DFT results

6-atom Sb cluster on single-layer hexagonal BN, no reaction with the surface; rev-vdW-DF2 (remark: the same calculation in r2SCAN+rVV10 missed its lab check); energy of the heaped or upright form less the flat-lying form -1.94 eV
Mo_5/AlN(10-10) (clean surface), no reaction with the surface; rev-vdW-DF2 (remark: the same calculation in r2SCAN+rVV10 missed its lab check; a larger cell may hold a lower, longer shape); energy of the heaped or upright form less the flat-lying form 0.94 eV
6-atom Ag cluster on CH3-terminated Si(111), with one CH3 per top-layer Si atom, no reaction with the surface; HSE06+D3(BJ)//r²SCAN+rVV10 (remark: the same calculation in r2SCAN+rVV10 missed its lab check; may include a change of the surface itself); energy of the heaped or upright form less the flat-lying form 0.14 eV
Au_3/TiN(111)-Ti (clean surface, Ti-terminated), no reaction with the surface; r²SCAN+rVV10 (remark: this method missed its lab check; the program warned about an electronic state; the slab's magnetism may be an artefact); energy of the heaped or upright form less the flat-lying form 1.89 eV
cluster of 6 Ru atoms on Pt(111), no reaction with the surface; DFT-PBEsol (remark: the same calculation in r2SCAN+rVV10 missed its lab check; its magnetic state differs between methods); energy of the heaped or upright form less the flat-lying form 0.66 eV
a 5-atom W cluster on bare monoclinic HfO2(-111), unreacted with the surface; DFT-PBEsol (remark: the same calculation in r2SCAN+rVV10 missed its lab check; rests on an intact structure that is metastable against reacting with the surface); energy of the heaped or upright form less the flat-lying form -1.30 eV
Ru3 cluster adsorbed on monolayer WS2, no reaction with the surface; rev-vdW-DF2 (remark: the same calculation in r2SCAN+rVV10 missed its lab check); energy of the heaped or upright form less the flat-lying form 0.38 eV
Ni_3/hydroxylated α-Al2O3(0001) with 15.3 μ-OH per nm², no reaction with the surface; DFT-PBEsol (remark: the same calculation in r2SCAN+rVV10 missed its lab check; the flat form isn't level); energy of the heaped or upright form less the flat-lying form -0.78 eV